Calculated properties

[DFT (PBEsol)] HfMgN4TiZn (P2/m), +2.4% biaxial strain in (001), no Poisson relaxation: calculated smallest direct gap = 0.817 eV
[revM06] Mg2O5Zn3 (R3m): calculated smallest direct gap = 4.997 eV; vs experimental value: Zn0.6Mg0.4O (alloy, wurtzite, P63mc): optical gap 4.35 eV (film, 298 K, direct-gap plot, excitonic edge, barrier layer, optical transmittance)
[SG4] LuSi2TaO8 (I-4m2), on the lattice of LaSi2TaO8: calculated smallest direct gap = 3.295 eV
[GW (G0W0@r2SCAN)] Al3PAsSb (C222), -3% uniaxial strain along [010]: calculated smallest direct gap = 1.935 eV